DFT results

- Cu3PdO4 [#65]: r2SCAN+U (remark: the magnetic order is undecided) largest atomic moment 0.67 μB, magnetisation 0.00 T, lead of parallel spins over the best other order -23 meV per magnetic atom
- Al2WO6 [P-31m]: the RPA on formation and cohesion (on r2SCAN's orbitals) formation energy by the RPA -2.80 eV per atom, cohesive energy by the RPA 6.09 eV per atom
- ScZr8Co9Ni3Sn9 [#157]: r2SCAN+DMFT at 600 K with a fixed double counting, paramagnetic paramagnet's gap by DMFT 0.0 eV, largest instantaneous local moment along one axis by DMFT 1.46 μB, paramagnet's largest lasting local moment along one axis by DMFT 0.61 μB
- AgZn5C3 [#143]: r2SCAN density 6.48 g/cm³
- La5Ta2O12 [C2/m]: HSE06 calculated least direct gap 1.69 eV
- NiSc2Se5 [#187]: r2SCAN+rVV10 density 5.06 g/cm³, energy above competing phases 143 meV/atom, cohesive energy 4.58 eV/atom, states at Fermi level 0.25 per eV per atom
- TiGe2O6 [#15]: r2SCAN density 4.15 g/cm³, energy above competing phases 51 meV/atom, cohesive energy 5.55 eV/atom
- ordered Ge0.5Si0.5Se2 [#2]: r2SCAN+rVV10 volume 26.9 Å³/atom